monoclinic Na4CuO3 (Cm), start: HSE06; spin-polarised G0W0 from HSE06; energy of the lowest unoccupied d state relative to the CBM (G0W0 on HSE06) 0.08 eV
cubic TlInSiF6 (Fm-3m); HSE06; calculated electronic band gap 4.8 eV
monoclinic Mg2VSe4F (Pm); r2SCAN+rVV10 (remark: the magnetic order is undecided); largest atomic magnetic moment 2.02 μB; μ_0M_s 0.13 T; abs((N_↑ − N_↓)/(N_↑ + N_↓)) at EF 100 %; E(lowest non-FM order) − E(FM) 0.0 meV per magnetic atom
tetragonal MnTlAs (P4/nmm); r2SCAN; formation energy from the elements -0.3 eV atom⁻¹
monoclinic Ca2TiSe4 (P2/c); r2SCAN; atomic volume 26 Å3/atom
triclinic AgCuSF6 (P1); r2SCAN+rVV10; density 4.39 g cm⁻³; E_compound − E_competing phases 25 meV per atom; cohesive energy 3.38 eV atom⁻¹
monoclinic Ta2VN5 (C2/m); r2SCAN; net magnetic moment μ 0.0 μB/atom
hexagonal BAs (P6_3/mmc), no spin; r2SCAN+rVV10; calculated electronic band gap 0.8 eV; vs experiment: BAs (zincblende, F-43m): band gap 1.82 eV
Co3Si5 (P-3m1); r2SCAN; net magnetic moment μ 0.0 μB/atom
monoclinic Ti2TcO6 (Pm); r2SCAN; density 5.02 g cm⁻³; cohesive energy 6.39 eV atom⁻¹
monoclinic SiTeSe (C2/m); r2SCAN+rVV10; atomic volume 32 Å3/atom
Cu2P2O7 (Fdd2); r2SCAN; net magnetic moment μ 0.0 μB/atom
tetragonal CuAl2PN4 (I-42m); HSE06; calculated lowest direct bandgap 4.07 eV
orthorhombic LiVSiO4 (Cmcm); r2SCAN; calculated electronic band gap 1.0 eV
orthorhombic TlLaO3 (Pnma); G0W0 with the Wannier-Mott model (from r2SCAN) (remark: with the binding by the Wannier-Mott model); calculated G0W0+BSE optical gap 1.95 eV; G0W0-BSE energy of the first direct exciton 1.95 eV
rhombohedral Cs6O(NO3)(N3)3 (R-3c); HSE06; calculated electronic band gap 2.5 eV
hexagonal ScCoGe (P-62m); r2SCAN; G 70 GPa; Young's modulus (Y) 175 GPa
hexagonal NbWS5 (P6_3mc); r2SCAN+rVV10; density 5.57 g cm⁻³; E_compound − E_competing phases 212 meV per atom; cohesive energy 5.10 eV atom⁻¹; N(EF) 0.34 per eV per atom
L12 VPt3; LDA; net magnetic moment μ 0.3 μB/atom; vs experiment: saturation moment per atom 0.0253 μB (Cu3Au type, atomically ordered)
β-BiFeO3; HSE06; calculated electronic band gap 2.9 eV
K2Na2VMo3O12 (Cc); r2SCAN; atomic volume 15 Å3/atom
VMoO3 (R-3); r2SCAN+U; net magnetic moment μ 0.0 μB/atom
trigonal Ni2HfZrS6 (P312); r2SCAN; largest atomic magnetic moment 1.37 μB; μ_0M_s 0.00 T; E(lowest non-FM order) − E(FM) -93 meV per magnetic atom
trigonal BaOs2O6 (P-31m); HSE06; atomic volume 15 Å3/atom
ZrF2 (P63/mmc), (0001) surface; r2SCAN+rVV10; valence band maximum below the vacuum level 4.5 eV
Y2CuHfO6 (Pc); r2SCAN; atomic volume 12 Å3/atom
(110) cubic La4Sb3As surface (Pm-3m); r2SCAN+rVV10; surface energy per unit area 1.0 J/m²
β-Bi2O3; G0W0 from r2SCAN (with r2SCAN's spin-orbit coupling added); calculated lowest direct energy gap at the G0W0 level including spin–orbit interaction 2.75 eV; calculated energy difference between the lowest direct and fundamental quasiparticle gaps (G₀W₀ including spin–orbit coupling) 0.00 eV
tetragonal CsMn2P2 (I4/mmm); r2SCAN; bulk modulus B0 31 GPa
cubic Cu2MgMn3O8 (P4_332); r2SCAN+U; largest atomic magnetic moment 2.79 μB; μ_0M_s 0.73 T; E(lowest non-FM order) − E(FM) 12 meV per magnetic atom; vs experiment: CuMg0.5Mn1.5O4 (alloy, spinel, Fd-3m): saturation moment per atom 0.489 μB (4.2 K, treated at 900 C in O2, cooled very slowly)
trigonal Ni3Pd13Te2 (P321); r2SCAN; bulk modulus B0 156 GPa
rhombohedral V7Mn8Si (R3m); r2SCAN; atomic volume 14 Å3/atom